First-principles data

When NaIn5I6 [C2/m, no. 12] is calculated with r2SCAN+rVV10, the mean Bader charge (Na) is 0.87 e, the mean Bader charge (In) is 0.63 e and the mean Bader charge (I) is -0.67 e.
When Ca2BiIrO6 [R-3, no. 148] is calculated with r2SCAN, the mean Bader charge (Ca) is 1.60 e, the mean Bader charge (Bi) is 1.96 e, the mean Bader charge (Ir) is 2.00 e and the mean Bader charge (O) is -1.19 e.